Simulation summary

bixbyite In₂O₃ (Ia3̄), Mg-Sn pair (Mg_{In}–Sn_{In}), charge 0, on the In site with 6 O at 2.13 to 2.23 Å and the In site with 6 O at 2.18 Å, atom: O with 1 Sn at 2.07 Å, 2 In at 2.15 to 2.23 Å and 1 Mg at 2.30 Å, 2.1 Å from the defect / PBEsol ΔSCF on r²SCAN geometries (remark: such values missed their lab check) / change in oxygen 1s binding energy from its perfect-crystal value 0.02 eV
amorphous In-Ga-Zn-O (In:Ga:Zn = 2:3:1), O atom (neighbours In at 2.04 Å (which has 5 O), In at 2.10 Å (6 O), In at 2.34 Å (4 O); 1.99 Å from the defect) at an O vacancy holding one H (charge -1; as H on metal; the missing O was bonded to 3 In and 1 Ga; nearest metals Ga at 2.0 Å, In at 2.3 Å, In at 2.3 Å, In at 2.4 Å and Ga at 2.8 Å) / HSE06 ΔSCF on r²SCAN geometries (remark: not checked against measurements; a learned potential made the glass; it may ionize in a larger cell; metals trap two of the electrons, and in HSE06 such forms are almost never as stable as charge +1; includes a lasting rearrangement of the glass; without the cell's charged background, about 0.2 eV higher per unit of positive charge) / E_B(O 1s) − ⟨E_B(O 1s, defect-free film)⟩ -1.24 eV
(0001) surface of β-Si₃N₄ with NH₂ and NH coverages of 6.0 and 6.0 nm⁻², O atom (in C9H21O3Ti; bonded to C and Ti; one of 3 alike) of the adsorbed product of the step N-H* + Ti(OiPr)4 → N-Ti(OiPr)3* + iPrOH, coverage 0.67 per nm² / PBEsol ΔSCF on r²SCAN+rVV10 geometries (remark: not checked against measurements; the product may have lower forms) / O 1s BE shift vs. O bound to C and Ti in TTIP vapor -0.92 eV
SiO₂/Si₀.₇₅Ge₀.₂₅(110) strained to Si, O atom (bonded to 1 Si at 1.60 Å and 1 P at 1.60 Å with an angle of 148°; bonded to the added P; 3.0 Å into the amorphous SiO2 from the interface) at a Si dangling bond (backed by three O) with P in place of the Si (charge 0; 4.3 Å into the amorphous SiO2 from the interface) in a stack / PBEsol ΔSCF on HSE06 geometries (remark: atoms' shifts narrowly missed their lab check; one small model of the interface) / core-level shift (CLS) of O 1s from its mean binding energy inside the pristine (defect-free) amorphous SiO₂ -0.06 eV / initial-state term of the O 1s XPS chemical shift, measured from the mean peak position within the amorphous SiO₂ layer of the model without the defect 0.27 eV / O 1s final-state shift, referenced to the mean peak position in the interior of the pristine amorphous SiO₂ -0.33 eV
amorphous In-Ga-Zn-O (In:Ga:Zn = 1:4:1), O atom (neighbours Ga at 1.83 Å (which has 4 O), Ga at 1.85 Å (4 O), In at 2.24 Å (5 O); 2.34 Å from the defect) at an O vacancy (charge +2; the missing O was bonded to 2 Ga and 1 Zn; nearest metals Ga at 2.1 Å, Ga at 2.4 Å, Ga at 2.8 Å, Ga at 3.0 Å and Zn at 3.2 Å) / r²SCAN ΔSCF (remark: not checked against measurements; a learned potential made the glass; without the cell's charged background, about 0.2 eV higher per unit of positive charge) / E_B(O 1s) − ⟨E_B(O 1s, defect-free film)⟩ 0.55 eV
pristine rhodium (111) substrate, O atom (in C3NiO3; bonded to C; O-C 1.17 Å; one of 2 alike) of the adsorbed product of the step Ni(CO)4 → Ni(CO)3* + CO*, coverage 1.01 per nm² / PBEsol ΔSCF on r²SCAN+rVV10 geometries (remark: not checked against measurements; the product may have lower forms) / ΔBE(O 1s) vs. O bonded to C in Ni(CO)₄(g) (adsorbate-free surface work function Φ added) -3.74 eV
indium gallium oxide (amorphous, 1 In per 5 Ga), O atom (neighbours Ga at 1.80 Å (which has 4 O), Ga at 1.82 Å (3 O); 2.64 Å from the defect) at an O vacancy (charge 0; the missing O was bonded to 1 In and 2 Ga; nearest metals Ga at 1.3 Å, Ga at 1.8 Å, In at 2.4 Å, Ga at 3.3 Å and Ga at 3.6 Å) / LAK ΔSCF on r²SCAN geometries (remark: not checked against measurements; a learned potential made the glass) / E_B(O 1s) − ⟨E_B(O 1s, defect-free film)⟩ -1.22 eV
amorphous Ga-Zn oxide (Ga:Zn = 1:1), O atom (neighbours Ga at 1.87 Å (which has 5 O), Zn at 1.93 Å (4 O), Zn at 2.00 Å (3 O); 3.2 Å from the defect) at an O vacancy (charge 0; the missing O was bonded to 1 Ga and 3 Zn; nearest metals Zn at 1.6 Å, Zn at 1.6 Å, Zn at 1.9 Å, Ga at 2.2 Å and Ga at 3.2 Å) / LAK ΔSCF on r²SCAN geometries (remark: not checked against measurements; a learned potential made the glass) / E_B(O 1s) − ⟨E_B(O 1s, defect-free film)⟩ -0.57 eV
amorphous In-Ga-Zn oxide (In:Ga:Zn = 1:3:6), O atom (neighbours Ga at 1.80 Å (which has 4 O), Zn at 1.94 Å (4 O), Zn at 1.99 Å (4 O)), defect-free, quenched sample 7 / LAK ΔSCF on r²SCAN geometries (remark: not checked against measurements; a learned potential made the glass) / E_B(O 1s) − ⟨E_B(O 1s, defect-free film)⟩ -0.38 eV
bare hexagonal La2O3(0001), surface O atom (bonded to O and 4 La; 2.1 Å below the adsorbate-free surface's top heavy atom) beside reacted SF6 (split into F4S (on La) and 2 × F (on La)), coverage 0.83 per nm² / HSE06 ΔSCF on r²SCAN+rVV10 geometries (remark: its lab check passed, but had no case like this; the substrate's O line converged slowly; other products may be lower; a little less sure, as it converged slowly) / O 1s core-level shift with respect to the substrate line 3.16 eV
low-cristobalite SiO₂ (101) facet carrying trimethylsilyloxy groups at 2.4/nm² and OH at 2.4/nm², O atom (in a molecule with no bond to the surface; bonded to C and Hf) of intact adsorbed Hf(MeCp)2Me(OMe), coverage 0.61 per nm² / r²SCAN ΔSCF on r²SCAN+rVV10 geometries (remark: not checked against measurements; one of several forms of this termination) / core-level O 1s binding-energy shift (relative to O bonded to C and Hf in gaseous Hf(MeCp)2Me(OMe)) -0.97 eV / initial-state part of the O 1s shift (relative to O bonded to C and Hf in gaseous Hf(MeCp)2Me(OMe)) -0.17 eV / final-state (screening) part of the O 1s shift (relative to O bonded to C and Hf in gaseous Hf(MeCp)2Me(OMe)) -0.80 eV
HfO2 on GaN(0001), O atom (bonded to 2 Hf at 1.90 to 1.94 Å with an angle of 142°; 0.8 Å from the defect's centre; 2.4 Å into the amorphous HfO2 from the interface at the Ga face (0001) of GaN) at an O vacancy (charge 0; 2.5 Å into the amorphous HfO2 from the interface at the Ga face (0001) of GaN) in a stack / r²SCAN ΔSCF on HSE06 geometries (remark: atoms' shifts narrowly missed their lab check; one small model of the interface; atoms move off their sites) / core-level shift (CLS) of O 1s from its mean binding energy inside the pristine (defect-free) amorphous HfO₂ -0.83 eV